Crystal & Space group & Case & Theory & Remark & Surface energy [J/m2] \\
\hline
beta-K$_2$CrO$_4$ & - & (013) facet, no spin & r²SCAN & - & 0.32 \\
MgCdO$_2$ & Pna2$_1$ & (320) facet & r²SCAN & - & 1.20 \\
La$_2$C$_2$Se & C2/c & (101) facet & r²SCAN & - & 0.63 \\
Fe$_2$Ni$_3$ & C2/m & (31-1) facet & r²SCAN & - & 2.23 \\
LiMg6 & P63/m & (21-30) surface & r²SCAN & - & 0.70 \\
TbTiO$_3$F & C2/m & (11-1) facet & r²SCAN & - & 0.82 \\
Sc$_2$OsZn & Fm-3m & (111) facet & r²SCAN+rVV10 & - & 1.86 \\
CaGe$_6$N$_8$ & Imm2 & (100) facet & r²SCAN & - & 1.73 \\
Sc$_5$Ga$_2$Sb & Cmcm & (100) facet & r²SCAN+rVV10 & - & 1.44 \\
HgTl$_5$Te$_2$ & Pbam & (011) facet & r²SCAN & perhaps lowered by a distortion & 0.22 \\
Ho$_2$Re$_2$C$_3$ & C2/m & (20-1) facet & r²SCAN & - & 2.30 \\
LaIn$_3$ & Pm-3m & (211) facet & r²SCAN & - & 0.67 \\
AcIr$_3$Zn$_2$ & P6/mmm & (21-31) facet & r²SCAN & - & 1.67 \\
Zr$_6$N & P-31m & (11-21) facet & r²SCAN & - & 1.82 \\
CdAlSbSe & R3m & (11-20) facet & r²SCAN+rVV10 & - & 0.58 \\
TaWB & Cmcm & (131) facet & r²SCAN & - & 3.67 \\